DFT results

Task: estimate the HISS result for an O vacancy plus S close to the interface between orthorhombic-phase Hf0.5Zr0.5O2(100) and amorphous SiO2 (d = 0.7 Å from interface 1, in the o-Hf0.5Zr0.5O2 region) (remark: one site in one model; a lower state of another sort isn't counted; not checked against measurements).
Answer: binding energy (positive if bound) relative to a free S atom (charge +2 before and after) 0.73 eV and binding energy (positive if bound) relative to a free S atom (Fermi level at mid-gap of orthorhombic Hf0.5Zr0.5O2) 0.84 eV

Q: What does r2SCAN meta-GGA give for a suspended (100)-oriented film, 0.75 nm in thickness, of RuAl (ruthenium monoaluminide) (Pm-3m, no. 221) (5 atomic layers, Al-terminated on both sides, ordered F adlayer of 5.6 atoms/nm² on the top surface, T = 300 K, transport along [010], projected onto atomic spheres)?
A: The share of the ballistic conductance (on the adsorbed F) is 1.0 %.

Task: estimate the PBEsol on HSE06 geometries result for the F_O–Zr_Hf pair in polar orthorhombic hafnium(IV) oxide (Pca21, no. 29) (charge 0, spin 1/2, on the O site with 3 Hf at a mean 2.10 Å, about C1 symmetry, nucleus: O with 3 Hf at 2.13 to 2.18 Å and 1 Zr at 2.19 Å, 2.19 Å from the atom with the most spin) (remark: the electron may be partly the host's own).
Answer: isotropic ¹⁷O hyperfine coupling a -0.56 MHz, axial ¹⁷O hyperfine coupling b (A∥ = a + 2b) -6.01 MHz, quadrupole coupling eQVzz/h of ¹⁷O 0.66 MHz and net spin on the atom (in its Voronoi cell) 0.076 electrons

Q: What does HSE06 ΔSCF on r2SCAN+rVV10 geometries give for an F atom (bonded to Cl, and to Zr of the surface; one of 2 alike) of intact adsorbed ClF3 on bare monoclinic ZrO2(-111) (coverage 0.75 per nm²) (remark: its lab check passed, but had no case like this; at best metastable, as a reacted form is lower; less sure, as electrons probably drifted into a level that the hole pulls down)?
A: The core-level F 1s binding energy (from the vacuum level of the adsorbate-free surface, calibrated to one measured line) is 689.81 eV.

Task: estimate the r2SCAN with HSE06 band edges result for Sr_Ga in Ga7AlAs8 (F-43m, no. 216) (ordered alloy, 24g, 4 As first neighbours averaging 2.46 Å, optimal growth conditions for this defect, elemental-referenced chemical potentials -2.57 eV for Sr and -0.8 eV for Ga) (remark: not converged with the cell's size; the defect may not keep this charge in a larger cell; not checked against measurements).
Answer: formation energy with Fermi level at valence band top (charge +1) 3.29 eV

Task: estimate the r2SCAN meta-GGA result for vacancy-mediated migration of Os in TiAlN2 (I41/amd, no. 141) (ordered alloy, substitutional on the N site, paired with a N vacancy).
Answer: Bader charge of Os (at the transition state) -2.18 e, magnetic moment of Os (at the transition state) 0.01 μB, relaxation volume (at the transition state) 23.6 Å³, shortest Os-N distance (at the transition state) 2.01 Å, shortest Os-Ti distance (at the transition state) 2.23 Å and shortest Os-Al distance (at the transition state) 2.23 Å

Task: estimate the transition-state theory on r2SCAN+rVV10 result for a single Cr adatom at an A step (with a square microfacet) of Ir(111) (remark: this method missed its lab check on barriers).
Answer: rate per path of hopping on the terrace (25 °C) 7.3e+09 s⁻¹, rate per path of hopping on the terrace (100 °C) 2.3e+10 s⁻¹ and rate per path of hopping on the terrace (250 °C) 8.9e+10 s⁻¹

Task: estimate the r2SCAN+rVV10 result for the reaction B-O-H* + Sn(NMe2)4 → B-O-Sn(NMe2)3* + HNMe2 (next cycle's ligand exchange; following O-H* + BCl3 → O-BCl2* + HCl and then O-BCl2* + H2O → O-BCl(OH)* + HCl and then O-BCl(OH)* + H2O → O-B(OH)2* + HCl; the grafted B is bonded to one O of the surface) on α-cristobalite SiO2(101) with a single-silanol surface concentration of 4.9 × 10¹⁴ cm⁻² (1.63 nm² surface cell).
Answer: highest occupied level of the slab (before the step, relative to vacuum) -8.05 eV, lowest unoccupied level of the slab (before the step, relative to vacuum) -1.42 eV and change in the cell's outward dipole (at the transition state, from the surface before the step) 0.87 e Å